Computed values

Q: What does r2SCAN+rVV10 give for BeHAsO4·H2O (P1)?
A: The formation energy is -1.55 eV/atom.

Q: What does r2SCAN give for Gd2AuBi4 (P-4m2)?
A: The density is 10.97 g cm⁻³, the E_compound − E_competing phases is 55 meV/atom, the E_coh is 3.56 eV/atom and the density of states at the Fermi level is 0.44 per eV per atom.

In experiments on TlF (Pbcm), the density is 8.23 g/cm³ (277 K) and the cohesive energy is 582 kJ/mol (heats of formation).
Q: What does PBE give for TlF (Cmcm)?
A: The density is 7.82 g cm⁻³, the E_compound − E_competing phases is 29 meV/atom and the E_coh is 3.28 eV/atom.

Task: estimate the r2SCAN result for Pd5In4 (I4/mmm).
Answer: density 10.66 g cm⁻³, E_compound − E_competing phases 31 meV/atom, E_coh 3.90 eV/atom and density of states at the Fermi level 0.36 per eV per atom

Task: estimate the r2SCAN result for MgPdCuAu (P4/nmm).
Answer: average volume per atom 15.0 Å³/atom

Q: What does PBEsol, harmonic give for V2Be3Si (Cmcm)?
A: The lowest non-acoustic phonon frequency at Γ using the PBEsol functional (negative values denote imaginary modes) is 218 cm^-1, the ω_max(Γ) (PBEsol, no NAC) is 770 cm^-1, the minimum phonon wavenumber over wave vectors that double the unit cell (DFT-PBEsol, negative when imaginary) is 140 cm^-1, the largest imaginary phonon frequency from PBEsol (shown as negative, 0 if none) is 0 cm^-1, the PBEsol highest phonon frequency ω_max is 770 cm^-1 and the mean vibrational frequency calculated with the PBEsol functional is 414 cm^-1.

Task: estimate the r2SCAN0 result for Cs3LuCl6 (Fm-3m).
Answer: formation energy -2.46 eV/atom

Q: What does PBE give for TlLu2SCl5 (P2/c) (no spin)?
A: The density is 4.39 g cm⁻³ and the E_coh is 4.25 eV/atom.

Q: What does r2SCAN+rVV10 give for Cs2MoI3Br3 (Amm2)?
A: The average volume per atom is 39.1 Å³/atom.

Q: What does r2SCAN+rVV10 give for Y4Mn5Ga3 (C2/m) (remark: the magnetic order is undecided)?
A: The magnetic moment per atom is 0.00 Bohr magnetons per atom.

Task: estimate the HSE06 result for TaNbO4I2 (Pm).
Answer: calculated Eg (direct) 1.71 eV

Task: estimate the r2SCAN result for TbAuGe (P63mc).
Answer: formation energy -0.94 eV/atom

Q: What does r2SCAN give for GeV2O6 (Pnnm)?
A: The average volume per atom is 9.6 Å³/atom.

Q: What does HSE06 give for K3As7 (R3m)?
A: The calculated Eg (direct) is 1.69 eV.

Task: estimate the PBE result for AgTe (Pbca).
Answer: magnetic moment per atom 0.00 Bohr magnetons per atom

Q: What does r2SCAN give for CaAuAl (Pnma)?
A: The density is 6.88 g cm⁻³, the E_compound − E_competing phases is -56 meV/atom, the E_coh is 3.78 eV/atom and the density of states at the Fermi level is 0.34 per eV per atom.

Q: What does r2SCAN give for EuMg2Al2N4 (Cm)?
A: The maximum magnetic moment on an individual atom is 6.76 μ_B, the magnetization is 0.74 T and the energy change from FM to the most stable non-FM ordering is 3 meV per magnetic atom.

Task: estimate the r2SCAN result for TiFeCo2 (P4/mmm).
Answer: average volume per atom 12.4 Å³/atom

Task: estimate the r2SCAN+U result for MnV4O5 (C2/m).
Answer: density 5.50 g cm⁻³ and E_compound − E_competing phases 49 meV/atom

Q: What does r2SCAN give for clinopyroxene ZnSiO3 (C2/c)?
A: The magnetic moment per atom is 0.00 Bohr magnetons per atom.

Q: What does PBEsol give for Ba2CrF6 (P-1)?
A: The average volume per atom is 15.3 Å³/atom.

Task: estimate the PBE result for RhBe4Ga (F-43m).
Answer: average volume per atom 9.7 Å³/atom

Q: What does r2SCAN+rVV10 give for Rb2NiF6 (Fm-3m)?
A: The magnetic moment per atom is 0.00 Bohr magnetons per atom.

Task: estimate the PBE result for AgPO3 (P41).
Answer: density 2.83 g cm⁻³ and E_coh 4.58 eV/atom